Computed values

amorphous oxide of Ga and Zn in the atomic ratio 5:1, O atom (bonded to 2 Ga and 1 Zn at 1.81 to 2.07 Å), defect-free, quenched sample 7 by LAK on r2SCAN geometries (remark: such values missed their lab check; a learned potential made the glass; the sign means little, as η is near 1) -> quadrupole coupling C_Q of ¹⁷O -5.07 MHz
ZnO(10-10) (wurtzite), hydroxylated, with 3.0 terminal OH/nm², 3.0 bridging OH/nm² and 3.0 H2O/nm², C atom (in C2H6Al; bonded to 3 H and Al; one of 2 alike) of the adsorbed product of the step O-H* + AlMe3 → O-AlMe2* + CH4, coverage 0.75 per nm² by r2SCAN ΔSCF on r2SCAN+rVV10 geometries (remark: its lab check passed, but had no case like this; the product may have lower forms) -> core-level C 1s binding energy (from the vacuum level of the adsorbate-free surface, calibrated to one measured line) 287.85 eV
amorphous In-Zn oxide (In:Zn = 2:1), Zn atom (bonded to 4 O; 3.68 Å from the defect) at interstitial H (charge -1; as H on metal; nearest metals In at 1.8 Å, In at 1.9 Å, In at 3.0 Å, In at 3.4 Å and Zn at 3.7 Å) by LAK on r2SCAN geometries (remark: such values missed their lab check; a learned potential made the glass; usually not the lowest form at this charge; includes a lasting rearrangement of the glass) -> quadrupole coupling C_Q of ⁶⁷Zn 32.8 MHz
Si(100)-(2×1):H with one H per dimer atom, etch step (*Si)2(*SiH)SiH + H2O2(g) → (*Si)2SiH(OH) + *SiH(OH) (H2O2 breaking the Si-Si dimer bond; biaxially strained by -2%), 1.14 nm² cell by r2SCAN+rVV10 -> zero-point correction to the adsorption energy before reaction 0.03 eV, zero-point correction to the reaction energy (from the separated reactants to the product) 0.08 eV
α-cristobalite SiO2(101), Si–H coverage 4.9 nm⁻², recoil ejection of Si from the surface, kick along the outward normal to the Si atom, which has 4 Si-O bonds to the surface and lies 2.36 Å below the highest atom, 1.63 nm² cell at 0 K by r2SCAN molecular dynamics (remark: not checked against measurements; it passes close to another atom) -> threshold recoil energy (at which the Si leaves as SiO) 29.6 eV
a 3-atom Pd cluster on bare C54-TiSi2(001), lowest form found, including any reaction with the surface by DFT (PBEsol) (remark: the same calculation in r2SCAN+rVV10 missed its lab check; may include a change of the surface itself; it reacts with the surface, and a lower structure may well be missing; the thin slab distorts; the surface is metastable, as it has a lower form) -> binding energy per atom against isolated adatoms (positive if bound) -0.21 eV, energy per atom relative to the bulk metal -0.79 eV, binding energy per atom against free atoms (positive if bound) 5.23 eV
Hf0.5Zr0.5O2:Er (Pca2₁, 6.25% cation-site substitution, 1.56% of O sites vacant for charge balance), (001) film at +2% biaxial strain, one quasi-random Hf15Zr15Er2O63 cell, uniform polarization reversal through the tetragonal structure by r2SCAN+rVV10 (remark: not checked against measurements; the tetragonal structure is no minimum here, so the path may pass by others) -> energy of the reversed state relative to the start, with the dopants left in place 13.1 meV per formula unit, spontaneous polarization (half the charge switched along c) 42.1 μC/cm²
a single Hf adatom on Pt(111) by r2SCAN+rVV10 (remark: the program warned about an electronic state) -> distance to the nearest Pt atom (at the easiest hop's saddle) 2.40 Å, height above the clean surface's outermost atom (at the easiest hop's saddle) 1.78 Å, Bader charge (at the easiest hop's saddle) 1.65 e, magnitude of its Hirshfeld spin moment (at the easiest hop's saddle) 0.00 μB
F monomer on Mo(100) by r2SCAN+rVV10 (remark: this method missed its lab check on barriers; the slab's magnetism may be an artefact) -> hopping diffusion barrier in the easiest direction 0.173 eV
diffusion of the interstitial H along the coincidence interface of RuAl(110) with N-terminated TiN(111), matched at 13:21 surface cells, rotated by 11.3°, TiN strained by 1.7% and -1.2% by r2SCAN meta-GGA (remark: this method missed its lab check; an idealized interface) -> migration barrier (along [001]) 0.50 eV, migration barrier (along [1-10]) 0.50 eV, migration barrier in the easiest direction minus the bulk's 0.31 eV, migration barrier in the easiest direction minus the bulk's, plus the segregation energy 0.04 eV
ferroelectric orthorhombic HfO2, Al incorporated on the Hf sublattice complexed with Ta incorporated on the Hf sublattice, in its lowest form at each charge by HSE06 hybrid DFT (remark: not checked against measurements) -> relaxation volume (charge -1, Fermi level at the valence band top) -3.4 Å³, relaxation volume (charge -1, Fermi level at the conduction band bottom) -4.8 Å³
cubic Sc2O3 (Ia-3), vacancy of Sc next to interstitial H, charge 0, C1 symmetry, local vibrational mode: the 3rd highest of 4, mainly a stretch of O-O by r2SCAN meta-GGA -> share of the mode's kinetic energy (on an O 1.50 Å from the defect's O) 0.50, share of the mode's kinetic energy (on the defect's O) 0.49, angle of the motion from a ⟨110⟩ direction (for the defect's O) 8 degrees
gaseous ZrO2, name: zirconium dioxide by G0W0@ωB97X-D3(BJ)//ωB97X-D3(BJ) (remark: not checked against measurements) -> binding energy of occupied level 7 (counted from the highest, with levels of like energy grouped) 25.2 eV, binding energy of occupied level 8 (counted from the highest, with levels of like energy grouped) 37.2 eV
Si2H6 on Si/Ru(10-15) at an Si precoverage of 5.9 atoms/nm², 1.35 nm² cell by rev-vdW-DF2 (remark: an adsorbate has partly split; an adsorbed state may be short-lived; it may split as it lands) -> shortest bond from adsorbate Si to surface Ru 2.41 Å, shortest bond from adsorbate H to surface Ru 1.70 Å, longest Si-H bond length within the adsorbate 1.80 Å, Si-Si bond length within the adsorbate 2.85 Å
Al7BN8 (Cm), interstitial K atom, an ordered alloy by r2SCAN with HSE06 band edges (remark: a lower state may be missing; the guest may have taken a host atom's site; the carriers may be the host's own) -> zero phonon line (hole capture at charge 0) 3.63 eV, relaxation energy (hole capture at charge 0) 1.51 eV, emission width at 300 K (hole capture at charge 0) 0.83 eV
S substituted for Si at the coincidence interface of tetragonal MoSi2(110) and the Ru(0001) surface, one solute atom per 1.24 nm², matched at 7:19 surface cells, rotated by 4.2°, Ru strained by 1.6% and 1.3% by r2SCAN meta-GGA (remark: not checked against measurements; an idealized interface, with no sites tried inside the Ru; the conductor would break within itself first) -> free-surface segregation energy from a substitutional site in bulk MoSi2 (negative if bound) (solute on the Ru fracture surface) -3.35 eV